Computed values

| crystal | space group | case | theory | remark | result | experiment |
|---|---|---|---|---|---|---|
| Ni₅Mn | Amm2 | - | r2SCAN + SOC | - | orbital moments (spins along b, Mn) 0.019 μB; orbital moments (spins along a, Mn) 0.015 μB | - |
| Be2GeSiN4 | I-4 | - | DFT (r2SCAN) | - | refractive indices for light polarised (across c) 2.141; refractive indices for light polarised (along c) 2.158 | - |
| GeAs₄Se₇ | P3̄m1 | - | r2SCAN + SOC | The undoped crystal's own electrons and holes change the coefficient by 10 μV/K or more up to 10¹⁹ per cm³ at 600 K and up to 10²⁰ at 900 K, and the second set's often at heavier doping and lower temperature too. Those values, of which some even have their sign reversed, hang on the gap, and on giving electrons and holes the same relaxation time. r2SCAN usually makes a gap too narrow. HSE06 gives these bands a gap of 0.66 eV | undoped conductivity over relaxation time (c, 300 K) 0.00016 ×10¹⁸ per Ω m s; undoped conductivity over relaxation time (c, 600 K) 0.033 ×10¹⁸ per Ω m s; undoped conductivity over relaxation time (c, 900 K) 0.24 ×10¹⁸ per Ω m s | - |
| Ti2Fe4GaAl | P4/mmm | - | r2SCAN + SOC | - | magnetic anisotropy constant 0.12 MJ/m³; magnetic anisotropy energy 0.037 meV per magnetic atom; magnetic anisotropy field 1.1 T; magnetic hardness parameter 1.47; bound on the energy product 14 kJ/m³ | - |
| 4H-SiC(0001̄)–LaIr₅ interface | - | - | DFT (r2SCAN) | - | interface energy -0.44 J/m² | - |
| UCsS₂ | R3̄m | - | r2SCAN+rVV10 | - | site moments (U) 2.54 μB; site moments (S) -0.03 μB | - |
| amorphous Sb–Se (9 at.% Sb and 91 at.% Se) | - | - | r2SCAN+rVV10 | - | mean coordination 2.094; formation energy 0.025 eV/atom | - |
| DyPd2Si2 | I4/mmm | - | DFT (r2SCAN) | - | lowest plasmon 15.30 eV | - |
| Sb₄S₃ | R3̄m | - | HSE06 + SOC | - | undoped conductivity over relaxation time (c, 300 K) 3.7 ×10¹⁸ per Ω m s; undoped conductivity over relaxation time (c, 600 K) 3.0 ×10¹⁸ per Ω m s; undoped conductivity over relaxation time (c, 900 K) 2.7 ×10¹⁸ per Ω m s | - |
| Fe₆ScGe₆ | P6/mmm | - | r2SCAN + SOC | - | orbital moments (spins along c, Fe) 0.056 μB; orbital moments (spins along a, Fe) 0.056 μB | - |
| Ge2As2Te5 | P-3m1 | holes | HSE06 + SOC | - | highest power factor over relaxation time (900 K) 97 ×10¹⁰ W/(m K² s) | - |
| Pt₆NiMn | P4/mmm | - | r2SCAN + SOC | - | magnetic anisotropy constant 0.71 MJ/m³; magnetic anisotropy energy 0.26 meV per magnetic atom | - |
| InCoMg | Pmmm | - | DFT (r2SCAN) | - | Neel temperature 1130 K; fastest magnon speed 340 km/s; slowest magnon speed 240 km/s | - |
| PtAgCs₂O₄ | Amm2 | - | r2SCAN shifted to the HSE06 gap | - | direct absorption at 589 nm 14 per μm | - |
| cubic NbC | - | - | B3LYP | - | lattice constant a 4.499 Å | a = 4.47 Å (fcc, 298 K) |
| Au₂Cs₅HCl | Cmcm | 197Au Mössbauer spectroscopy | r2SCAN+rVV10 | - | quadrupole splitting (Au) 1.16 mm/s; field gradient Vzz (Au) 9.90 ×10²¹ V/m²; field gradient's asymmetry (Au) 0.81 | - |
| NiIrPt6 | I4/mmm | - | r2SCAN + SOC | - | orbital moments (spins along c, Ni) -0.028 μB; orbital moments (spins along c, Ir) 0.150 μB; orbital moments (spins along [110], Ni) -0.006 μB; orbital moments (spins along [110], Ir) 0.080 μB | - |
| tetragonal BaAu₂O₄(100)/orthorhombic copper selenophosphate (110) junction | - | - | r2SCAN+rVV10 with HSE06 band edges | - | valence offset (film less substrate) -1.69 eV; conduction offset (film less substrate) 0.24 eV | - |
| Au₂Mg₄Ca | P4₂/mnm | - | DFT (r2SCAN) | - | field gradient Vzz (Au) 13.5 ×10²¹ V/m²; field gradient's asymmetry (Au) 0.11; quadrupole coupling size (Au) 179 MHz; highest NQR line (Au) 89.6 MHz | - |
| 6H-MgRbF₃ | - | point defect S_F, Wyckoff site 12k, x = 0.17, y = 0.33, z = 0.58, growth conditions minimizing the defect formation energy | r2SCAN with HSE06 band edges | further charges may be stable | formation energy with Fermi level at valence band top (charge +2) -1.89 eV | - |
| Pd₉Mn₂As | P4/mmm | - | r2SCAN + SOC | - | orbital moments (spins along c, Mn) 0.013 μB; orbital moments (spins along a, Mn) 0.013 μB | - |
| Sn₅Ba | P6/mmm | - | DFT (r2SCAN) | - | daylight through a 10 nm film 16 % | - |
| AlCo₄Zr | F4̄3m | - | DFT (r2SCAN) | - | mean spins with what they induce (Co) 1.33 μB | - |
| Ir₆RhNi | P4/mmm | - | r2SCAN + SOC | - | magnetic anisotropy constant -1.05 MJ/m³; magnetic anisotropy energy -0.72 meV per magnetic atom | - |